PET-OMat-S (machine-learned potential) run on Nb-Ir-Ga compound NbIrGa5 (space group P4/mmm) finished: shear modulus (Hill average) = 39.82 GPa, Young's modulus (Hill average) = 107.4 GPa, elastic constant C11 = 172.6 GPa, elastic constant C12 = 82.72 GPa, elastic constant C13 = 90.72 GPa, elastic constant C33 = 193.9 GPa
PET-MAD-S 1.6 (machine-learned potential) run on Na2S4SiZn (space group Pc) finished: shear modulus (Hill average) = 12.57 GPa, Young's modulus (Hill average) = 33.15 GPa, Poisson's ratio (Hill average) = 0.318, longitudinal speed of sound in a polycrystal = 4.347 km/s, transverse speed of sound in a polycrystal = 2.245 km/s, elastic Debye temperature = 266.0 K
GGA-PBEsol run on Na2ThF6 (space group Immm) finished: shear modulus (Hill average) = 21.10 GPa, Young's modulus (Hill average) = 54.73 GPa, Poisson's ratio (Hill average) = 0.297, longitudinal speed of sound in a polycrystal = 3.819 km/s, transverse speed of sound in a polycrystal = 2.052 km/s
SevenNet-l3i5 (machine-learned potential) run on copper zinc gallium telluride (Cu2ZnGaTe4) (space group I-4) finished: shear modulus (Hill average) = 16.92 GPa, Young's modulus (Hill average) = 45.10 GPa, elastic constant C11 = 56.87 GPa, elastic constant C12 = 39.01 GPa, elastic constant C13 = 38.72 GPa, elastic constant C33 = 57.55 GPa